DFT results

At the DD-PBE0 on HSE06 geometries level, a Ge–Zn defect pair (GeAl–ZnAl) in sapphire (Al2O3) (charge -1, spin 1/2, about C3 symmetry, nucleus: Al with 6 O at 1.83 to 1.99 Å, 2.82 Å from the atom with the most spin, mean of 3 alike) (remark: this charge is never the stable one; the isotropic part lacks core polarization) shows a ²⁷Al Fermi contact coupling A_iso of -4.45 MHz and a b(²⁷Al) = (A∥ − A_iso)/2 of 0.50 MHz. At the PBEsol on HSE06 geometries level, Ca on Al's site next to Zn on Al's site in wurtzite AlN (space group P63mc) (charge 0, spin 1, about C1 symmetry, nucleus: Al with 4 N at 1.86 to 1.88 Å, 5.32 Å from the atom with the most spin) (remark: the isotropic part lacks core polarization) shows a ²⁷Al Fermi contact coupling A_iso of -9.92 MHz and a b(²⁷Al) = (A∥ − A_iso)/2 of 0.37 MHz.